Simulation summary

* gas-phase reaction Sn(tBu)(NMe2)3 + NH3 → Sn(NH2)(NMe2)3 + isobutane: r2SCAN-D4//PBE0-D3(BJ) (remark: not checked against measurements; the barrier from the reactants' complex may be much higher) activation enthalpy at 298 K (one step, from separated reactants) 165.2 kJ/mol
* gas-phase reaction Al(CH3CH(CH3)O)Cl2 → Al(CH3)Cl2 + CH3CHO: rev-vdW-DF2//PBE0-D3(BJ) (remark: the same calculation in ωB97M-V missed its lab check on main-group barriers; the saddle lies below the separated products) activation enthalpy at 298 K (one step) 125.5 kJ/mol
* gas-phase oxidative addition Ir(acac)(cod) + HI → IrH(acac)(cod)I, acac: acetylacetonate, cod: 1,5-cyclooctadiene: r2SCAN-D4//ωB97X-D3(BJ) (remark: the same calculation in ωB97M-V missed its lab check on activation energies) activation enthalpy at 298 K (from separated reactants, singlet path) -37.9 kJ/mol
* gas-phase reaction PEt3 + HF → PEt2F + C2H6: CCSD(T)//PBE0-D3(BJ) (remark: not checked against measurements; the barrier from the reactants' complex may be much higher) activation enthalpy at 298 K (one step, from separated reactants) 257.8 kJ/mol
* gas-phase reaction Ru(cymene) + Si(OH)4 → RuH(OSi(OH)3)(cymene), second reactant: a molecular model of a silanol, in a model with no Si-H; surface modeled: silica; cymene: p-cymene: PBE0-D3(BJ)//ωB97X-D3(BJ) (ωB97X-V for some structures) (remark: not checked against measurements; another of the model's groups binds in the highest saddle, which may lie too low) activation enthalpy at 298 K (from separated reactants, singlet path) -31.9 kJ/mol
* the gas-phase reaction Al(CH3CH(CH3)O)(N(CH3)2)2 → AlH(N(CH3)2)2 + CH3C(CH3)O: r2SCAN-D4//PBE0-D3(BJ) (remark: the same calculation in ωB97M-V missed its lab check on main-group barriers; the saddle lies below the separated products) activation enthalpy at 298 K (one step) 137.5 kJ/mol
* gas-phase oxidative addition MoCp2 + CH4 → MoH(CH3)Cp2: r2SCAN-D4//ωB97X-D3(BJ) (remark: the same calculation in ωB97M-V missed its lab check on activation energies) activation enthalpy at 298 K (from separated reactants, triplet path) 147.1 kJ/mol
* gas-phase reaction ZrCp2Me2 + HF → ZrCpMe2F + CpH: ωB97M-V//PBE0-D3(BJ) (remark: not checked against measurements; the barrier from the reactants' complex may be much higher) activation enthalpy at 298 K (one step, from separated reactants) 66.9 kJ/mol, Gibbs energy of activation at 298 K and 1 bar (one step, from separated reactants) 106 kJ/mol, Gibbs energy of activation at 500 K and 1 bar (one step, from separated reactants) 133 kJ/mol, Gibbs energy of activation at 700 K and 1 bar (one step, from separated reactants) 161 kJ/mol
* gas-phase proton-transfer reaction HfI4 + HCl → HfClI3 + HI: PBE0-D3(BJ)//ωB97X-D3(BJ) (remark: the same calculation in ωB97M-V missed its lab check on activation energies) activation enthalpy at 298 K (from separated reactants, singlet path) 12.1 kJ/mol
* gas-phase reaction ZnMe(iPr) → ZnHMe + propene: r2SCAN-D4//PBE0-D3(BJ) (remark: not checked against measurements) activation enthalpy at 298 K (one step) 174.4 kJ/mol
* gas-phase reaction Nb((CH3)3CN)(N(CH3)2)3 → Nb((CH3)3CN)(CH3NCH2)(N(CH3)2) + HN(CH3)2: rev-vdW-DF2//PBE0-D3(BJ) (remark: the same calculation in ωB97M-V missed its lab check on main-group barriers; the saddle lies below the separated products) activation enthalpy at 298 K (one step) 129.9 kJ/mol
* the gas-phase reaction Pt(CH2CHCH2)2 → Pt + CH2CHCH2CH2CHCH2: r2SCAN+rVV10//PBE0-D3(BJ) (remark: the same calculation in ωB97M-V missed its lab check on main-group barriers; the saddle lies below the separated products; the products need a change of spin) activation enthalpy at 298 K (one step) 212.3 kJ/mol